| Formula | Case | Method | Remark | Result |
|---|---|---|---|---|
| normal O site near the interface of an amorphous SiO₂ film on amorphous InGaZnO₄ (model 2) | 3.0 Å into the amorphous SiO2 from interface 2, total charge +1, reaction: O-H → H on another O, sought towards the channel's middle | DFT-HSE06 | one path at one site in one model; not checked against measurements | Ea (forward) 0.19 eV; back-reaction barrier, Eb,rev 0.14 eV; energy change of the reaction (products minus reactants) 0.05 eV |
| Ge dangling bond backed by two Si and one Ge near the interface of SiO₂ on relaxed Si₀.₇₅Ge₀.₂₅(001) | 0.9 Å into the Si0.75Ge0.25 from interface 1, total charge +1, reaction: Ge-H + H on an anion → bare Ge + H2 | DFT-r2SCAN | one path at one site in one model; the reactants have a lower arrangement; the same calculation in HSE06 missed its lab check | Ea (forward) 0.23 eV; energy change of the reaction (products minus reactants) -0.23 eV |
| SiO₂ on a Si(001) substrate (model #2) | Si dangling bond (backed by three Si, a model of the Pb1 centre) near the interface, 1.1 Å into the Si from interface 2, total charge +1, reaction: Si-H + H in a bond of the channel → bare Si + H2 | HISS | one path at one site in one model; an end point may not be fully relaxed; the same calculation in HSE06 missed its lab check | Ea (forward) 1.04 eV; back-reaction barrier, Eb,rev 0.44 eV; energy change of the reaction (products minus reactants) 0.60 eV |
| a Si dangling bond (backed by two Si and one O) near the interface of La-doped HfO2/SiO2 on Si(001) | 0.4 Å into the Si from interface 4, the lower (001) face of Si against SiO2, total charge 0, reaction: Si• + H2 → Si-H + H | RPBE | one path at one site in one model; the released atom ends up bonded, not free; the same calculation in HSE06 missed its lab check | Ea (forward) 1.18 eV; back-reaction barrier, Eb,rev 1.27 eV; energy change of the reaction (products minus reactants) -0.09 eV |
| a-Al₂O₃/a-InGaZnO₄ interface with a nearby oxygen vacancy | 0.4 Å into the amorphous Al2O3 from interface 2, total charge 0, reaction: the O vacancy + H2 → 2 H on its cations | DFT-HSE06 | one path at one site in one model; the H2 is bound to the site; the start is hardly a minimum; not checked against measurements | Ea (forward) 0.02 eV; energy change of the reaction (products minus reactants) -0.94 eV |
| host O atom near the interface of a-Al₂O₃ on a-InGaZn₄O₇ | 6.4 Å into the amorphous InGaZn4O7 from interface 1, total charge +1, reaction: O-H → H on another O, sought towards the channel's middle | DFT-HSE06 | one path at one site in one model; not checked against measurements | Ea (forward) 0.56 eV |
| a Si dangling bond (backed by two C and one N) near the interface of nitrided SiO2 on 4H-SiC(11-20) | 0.6 Å into the 4H-SiC from interface 2, total charge +1, reaction: Si-H + H in a bond of the channel → bare Si + H2 | DFT-HSE06 | one path at one site in one model; the bonds that change differ from those named; this method missed its lab check | Ea (forward) 0.95 eV; back-reaction barrier, Eb,rev 1.05 eV; energy change of the reaction (products minus reactants) -0.10 eV |
| a-HfO₂/a-InGaZn₄O₇ interface with a nearby oxygen vacancy | 2.9 Å into the amorphous InGaZn4O7 from interface 2, total charge +2, reaction: H in the O vacancy + H on a nearby anion → the vacancy + H2 | DFT-HSE06 | one path at one site in one model; the reactants have a lower arrangement; not checked against measurements | Ea (forward) 0.83 eV; energy change of the reaction (products minus reactants) 0.74 eV |
| O vacancy near the a-HfO₂/monolayer-WS₂ interface | 1.1 Å into the amorphous HfO2 from interface 1, total charge +1, reaction: H in the O vacancy → the vacancy + H on a nearby anion | r2SCAN+rVV10 | one path at one site in one model; a lower spin state wasn't relaxed; not checked against measurements | Ea (forward) 2.84 eV; back-reaction barrier, Eb,rev 0.70 eV; energy change of the reaction (products minus reactants) 2.14 eV |
| N vacancy near the interface of Si₃N₄ deposited on the polar faces of GaN | 1.8 Å into the amorphous Si3N4 from interface 2, the N face, (000-1), of GaN against Si3N4, total charge +2, reaction: H in the N vacancy → the vacancy + H on a nearby anion | HISS | one path at one site in one model; not checked against measurements | Ea (forward) 3.28 eV; back-reaction barrier, Eb,rev 1.41 eV; energy change of the reaction (products minus reactants) 1.87 eV |
| a Ge dangling bond (backed by three Ge) near the interface of GeO2 on Ge(001) | 1.5 Å into the Ge from interface 2, total charge 0, reaction: Ge• + H2 → Ge-H + H | RPBE | one path at one site in one model; the released atom ends up bonded, not free; the reactants have a lower arrangement; not checked against measurements | Ea (forward) 0.71 eV |
| a-HfO₂/a-InGaZnO₄ interface with a nearby oxygen vacancy | 1.5 Å into the amorphous HfO2 from interface 2, total charge 0, reaction: the O vacancy + H2 → 2 H on its cations | DFT-r2SCAN | one path at one site in one model; the reactants have a lower arrangement; not checked against measurements | Ea (forward) 0.46 eV; energy change of the reaction (products minus reactants) -0.57 eV |